Simulation summary

Calculations on LiMnTe2 in I-42d with r²SCAN yield a ρ_calc of 4.32 g cm⁻³, a cohesive energy of the solid of 2.95 eV per atom and a D(EF) of 0.404 per eV per atom. With PBEsol+DMFT at 600 K with a fixed double counting, we obtain for Mn2Be in I4/mcm (double counting: fixed, bands: pbesol, kelvin: 600) a magnetic-ion contribution to the states at the poorer edge of the DMFT gap (0 if there is no gap or a wide band sets it) of 0.00 %. With PBEsol, we obtain for Sc3Co3Ge2As in P-62m a shear modulus μ of 84 GPa and a tensile modulus of 213 GPa. Calculations on Mg2V3S5 in P-6m2 with PBEsol+DMFT at 600 K, paramagnetic yield a maximum root-mean-square z component of the instantaneous local moment in DMFT of 3.03 Bohr magnetons, a largest screened local moment along one axis from paramagnetic DMFT of 2.89 Bohr magnetons and a PM-phase electronic gap within DMFT of 0.8 eV. Calculations on V3Ni20P6 in Fm-3m with r²SCAN yield a bulk modulus of 206 GPa. Calculations on Mo9Ge in P4/mmm with r²SCAN yield a ρ_calc of 10.05 g cm⁻³, an E_compound − E_competing phases of 93 meV per atom, a cohesive energy of the solid of 5.42 eV per atom and a D(EF) of 0.56 per eV per atom. Calculations on YCoC in P42/mmc (element: C, hole: whole) with r²SCAN, with a whole hole (remark: may be 1 to 2 eV off in a magnet with no gap) yield a C K-edge energy at the first inflection point (full core hole) of 282.1 eV, a C K-edge first-peak energy with a full core hole of 282.9 eV and a photon energy of the most intense C 1s NEXAFS resonance with a full core hole of 287.5 eV. With PET-MAD, harmonic, on a structure that the potential relaxed and DFT didn't, we obtain for In2MoO3 in P3 a lowest zone-center optical phonon frequency (MLIP, imaginary shown as negative) of -16 cm-1, a MLIP highest zone-center phonon frequency without the non-analytical correction of 784 cm-1, a lowest phonon frequency at cell-doubling wavevectors from a machine-learning potential (negative if imaginary) of -16 cm-1, a largest imaginary phonon frequency from a machine-learning potential (given as negative, 0 if none) of -16 cm-1 and a phonon ω_max (MLIP) of 784 cm-1. With r²SCAN+U+rVV10, we obtain for Cs2FeAuCl6 in I4/mmm a shear modulus μ of 11 GPa and a tensile modulus of 30 GPa. With r²SCAN+U+rVV10, we obtain for CaCu3MnTc3O12 in R-3 a bulk modulus of 222 GPa. With r²SCAN, we obtain for MgAl2GeC3 in Pnma a formation energy of 0.0 eV per atom. Calculations on the (2-1-13) surface of Na6WO6 in R-3 with r²SCAN yield a surface energy per unit area of 0.8 J m⁻². With r²SCAN, we obtain for TiCu5 in F-43m a ρ_calc of 8.10 g cm⁻³, an E_compound − E_competing phases of 61 meV per atom, a cohesive energy of the solid of 4.04 eV per atom and a D(EF) of 0.84 per eV per atom. With r²SCAN+U, we obtain for Sr4NiO5 in R-3m (remark: the magnetic order is undecided) a total magnetic moment per atom of 0.2 μ_B/atom. With r²SCAN, we obtain for V8Cr4Ni3Si in Cmmm a largest site-resolved magnetic moment of 2.14 Bohr magnetons, a saturation magnetic polarisation Js of 0.00 T, an abs(P(EF)) of 0.00 % and an energy change from FM to the most stable non-FM ordering of -217 meV per magnetic atom. With r²SCAN+rVV10, we obtain for B2SeS2 in C2/c a ρ_calc of 3.29 g cm⁻³, an E_compound − E_competing phases of -11 meV per atom and a cohesive energy of the solid of 4.69 eV per atom.